Compound  Space group  Theory  Remark  Result
ZnSrSi  P63/mmc, no. 194  r2SCAN  -  computed E_gap 0.00 eV
TlC2O2  Fmmm, no. 69  r²SCAN+rVV10  without LO-TO splitting  highest phonon wavenumber at q = 0 (without LO–TO splitting) 1799 cm⁻¹
double perovskite GaNaK2F6  -  r2SCAN  -  crystallographic density Dx 3.41 g/cm³; energy relative to competing phases -44 meV per atom; atomisation energy per atom 4.18 eV/atom
SnNb6As  Pm-3, no. 200  r²SCAN+rVV10  -  crystallographic density Dx 8.85 g/cm³; energy relative to competing phases 49 meV per atom; atomisation energy per atom 6.23 eV/atom; total density of states (TDOS) at EF 1.04 per eV per atom